{"compound": "gas-phase TS for protolytic formation of Rh(NH₂NH)(CO)₂ from RhCl(CO)₂ and N₂H₄ with release of HCl", "system": "singlet pathway, elementary step 1 of 2", "method": "ωB97X-D3(BJ)", "distance between the Rh and Cl atoms whose bond is broken in the reaction [Å]": 3.17, "Rh-Cl Mayer bond order (bond broken by the reaction)": 0.17, "distance between the H and N atoms whose bond is broken in the reaction [Å]": 1.04, "H-N Mayer bond order (bond broken by the reaction)": 0.84, "Rh–N separation for the bond created by the reaction [Å]": 2.08, "MBO of the Rh–N bond that forms in the reaction": 0.89}
{"compound": "gas-phase conversion of RhCl(CO)₂ to Rh(HCOO)(CO)₂ via protonolysis by HCOOH with release of HCl", "method": "ωB97X-D3(BJ)", "length of the first reactant's rhodium–chlorine bond undergoing reaction [Å]": 2.24, "Mayer's bond order for the reacting rhodium-chlorine bond in the first-listed reactant": 0.84, "first reactant's Hirshfeld charge on rhodium [e]": 0.27, "H–O interatomic distance for the bond undergoing reaction in the second reactant [Å]": 0.97, "Mayer bond order of the reacting H-O bond in the second reactant": 0.95}
{"compound": "reactant-side complex (gas-phase ligand exchange, RhCl(PF₃)₂ + Zn(C₂H₅)₂ → Rh(C₂H₅)(PF₃)₂ + Zn(C₂H₅)Cl)", "system": "S = 0", "method": "ωB97X-D3(BJ)", "distance between the Rh and Cl atoms whose bond is broken in the reaction [Å]": 2.33, "Rh-Cl Mayer bond order (bond broken by the reaction)": 0.66, "distance between the Zn and C atoms whose bond is broken in the reaction [Å]": 1.98, "Zn-C Mayer bond order (bond broken by the reaction)": 0.91, "Rh–C separation for the bond created by the reaction [Å]": 3.58, "MBO of the Rh–C bond that forms in the reaction": 0.00}
{"compound": "complex of RhI(CO)₂ with AlClI₂ formed when RhCl(CO)₂ and AlI₃ exchange ligands in the gas phase", "system": "S = 0", "method": "ωB97X-D3(BJ)", "distance between the Rh and Cl atoms whose bond is broken in the reaction [Å]": 3.74, "Rh-Cl Mayer bond order (bond broken by the reaction)": 0.03, "distance between the Al and I atoms whose bond is broken in the reaction [Å]": 2.57, "Al-I Mayer bond order (bond broken by the reaction)": 0.75, "Rh–I separation for the bond created by the reaction [Å]": 2.66, "MBO of the Rh–I bond that forms in the reaction": 0.58}
{"compound": "the reactant complex of the gas-phase ligand exchange RhCl(PF3)2 + Al(CH3)3 → Rh(CH3)(PF3)2 + Al(CH3)2Cl", "system": "singlet", "method": "ωB97X-D3(BJ)", "distance between the Rh and Cl atoms whose bond is broken in the reaction [Å]": 2.32, "Rh-Cl Mayer bond order (bond broken by the reaction)": 0.85, "distance between the Al and C atoms whose bond is broken in the reaction [Å]": 2.17, "Al-C Mayer bond order (bond broken by the reaction)": 0.48, "Rh–C separation for the bond created by the reaction [Å]": 2.18, "MBO of the Rh–C bond that forms in the reaction": 0.68}
{"compound": "reactant complex (RC) of the silylation RhCl₃(g) + SiH₄(g) → Rh(SiH₃)Cl₂(g) + HCl(g)", "system": "S = 0", "method": "ωB97X-D3(BJ)", "distance between the Rh and Cl atoms whose bond is broken in the reaction [Å]": 2.22, "Rh-Cl Mayer bond order (bond broken by the reaction)": 0.97, "distance between the H and Si atoms whose bond is broken in the reaction [Å]": 1.88, "H-Si Mayer bond order (bond broken by the reaction)": 0.29, "Rh–Si separation for the bond created by the reaction [Å]": 2.21, "MBO of the Rh–Si bond that forms in the reaction": 0.86}